amorphous 2:1:2 indium-gallium-zinc oxide, hydroxyl's H at interstitial H (charge -1; with two electrons trapped on metals); r²SCAN (remark: such values missed their lab check, which had only other elements; a learned potential made the glass; most sites may ionize in a larger cell; some sites aren't minima in HSE06; most sites include a lasting rearrangement of the glass; most sites are probably less stable than at charge +1); ²H C_Q magnitude (mean of the 7 sites on O bonded to 2 In and 1 Zn) 0.225 MHz; ²H C_Q magnitude (mean of the 6 sites on O bonded to 1 In and 2 Zn) 0.259 MHz
amorphous 1:2:1 indium-gallium-zinc oxide, H on metal at interstitial H (charge -1); LAK on r2SCAN geometries (remark: such values missed their lab check, which had only other elements; a learned potential made the glass; most sites include a lasting rearrangement of the glass; most sites probably have a lower form); ²H NQCC magnitude abs(C_Q), averaged over the 3 sites where it is bonded to 1 In 0.060 MHz; magnitude of the ²H quadrupole coupling constant C_Q (e²qQ/h), mean of 3 sites bonded to 1 In and 1 Ga 0.081 MHz
amorphous In-Ga-Zn oxide (In:Ga:Zn = 1:3:2), H on metal at an O vacancy holding one H (charge +1); LAK on r2SCAN geometries (remark: such values missed their lab check, which had only other elements; a learned potential made the glass; some sites include a lasting rearrangement of the glass); mean abs(C_Q) for ²H over 24 sites 0.065 MHz; smallest ²H NMR quadrupolar coupling magnitude C_Q in a set of 24 sites 0.033 MHz; maximum magnitude of the ²H quadrupolar coupling constant C_Q over 24 sites 0.093 MHz; 1σ variation over 24 sites in the unsigned ²H NMR quadrupolar coupling C_Q 0.016 MHz; ²H NQCC magnitude abs(C_Q), averaged over the 6 sites where it is bonded to 2 Ga 0.073 MHz; magnitude of the ²H quadrupole coupling constant C_Q (e²qQ/h), mean of 6 sites bonded to 1 Ga and 1 Zn 0.079 MHz